DFT results

B2GP-PLYP-D3(BJ)//ωB97X-D3(BJ) predicts that gaseous Mo(CO)3(NH3) (name: amminetricarbonylmolybdenum) (remark: not checked against measurements) has a VIE of 7.67 eV, an adiabatic IE of 7.43 eV, a vertical electron affinity of 0.69 eV, an EA_ad of 0.84 eV and a VDE of the anion of 0.87 eV.

B2GP-PLYP-D3(BJ)//ωB97X-D3(BJ) gives gaseous Si(CF3)Cl3 (name: trichloro(trifluoromethyl)silane) (remark: not checked against measurements) a VIE of 12.02 eV, an adiabatic IE of 10.84 eV and a VDE of the anion of 2.93 eV.

B2GP-PLYP-D3(BJ)//ωB97X-D3(BJ) predicts that gaseous BClI (name: chloroiodoboron) (remark: not checked against measurements) has a VIE of 8.18 eV, a vertical electron affinity of 0.76 eV, an EA_ad of 1.55 eV and a VDE of the anion of 2.42 eV.

ωB97M-V//ωB97X-D3(BJ) gives gaseous GeMe3(NEt2) (name: (diethylamino)trimethylgermane) (remark: not checked against measurements) a VIE of 7.53 eV and an adiabatic IE of 7.07 eV.

B2GP-PLYP-D3(BJ)//ωB97X-D3(BJ) gives gaseous SeO2F2 (name: difluorodioxoselenium) (remark: not checked against measurements) a VIE of 13.36 eV, an adiabatic IE of 12.73 eV, a vertical electron affinity of 0.83 eV and a VDE of the anion of 4.77 eV.

ωB97M-V//ωB97X-D3(BJ) predicts that gaseous SnH2(OMe) (name: dihydrido(methoxo)tin) (remark: not checked against measurements) has a VIE of 8.23 eV, an adiabatic IE of 7.30 eV, a vertical electron affinity of 1.47 eV, an EA_ad of 2.19 eV and a VDE of the anion of 2.75 eV.

B2GP-PLYP-D3(BJ)//ωB97X-D3(BJ) predicts that gaseous PI2 (name: phosphorus diiodide) (remark: not checked against measurements) has a VIE of 8.05 eV, an adiabatic IE of 8.05 eV, a vertical electron affinity of 1.80 eV, an EA_ad of 1.99 eV and a VDE of the anion of 2.00 eV.

ωB97M-V//ωB97X-D3(BJ) gives gaseous TeF6 (name: tellurium hexafluoride) (remark: not checked against measurements; probably too low, as the hole spreads too widely) a VIE of 15.71 eV.

r2SCAN-D4//ωB97X-D3(BJ) gives gaseous Ni(CO)2(N2) (name: dicarbonyl(dinitrogen)nickel) (remark: not checked against measurements; the double hybrid and the other functionals disagree) a VIE of 8.65 eV, an adiabatic IE of 8.43 eV, a vertical electron affinity of 0.99 eV, an EA_ad of 1.27 eV and a VDE of the anion of 1.24 eV.

CCSD(T)//ωB97X-D3(BJ) predicts that gaseous InMe(NMe2) (name: (dimethylamido)(methyl)indium) (remark: not checked against measurements) has a VIE of 7.19 eV, an adiabatic IE of 6.13 eV, a vertical electron affinity of 1.20 eV, an EA_ad of 1.66 eV and a VDE of the anion of 1.90 eV.

r2SCAN-D4//ωB97X-D3(BJ) gives gaseous SnH3Me (name: trihydrido(methyl)tin) (remark: not checked against measurements) a VIE of 10.41 eV and an adiabatic IE of 9.32 eV.

CCSD(T)//ωB97X-D3(BJ) gives gaseous CuHF (name: fluorohydridocopper) (remark: not checked against measurements) a VIE of 12.31 eV, an adiabatic IP (cation undergoes rearrangement) of 7.00 eV, a vertical electron affinity of 3.07 eV, an EA_ad of 3.08 eV and a VDE of the anion of 3.22 eV.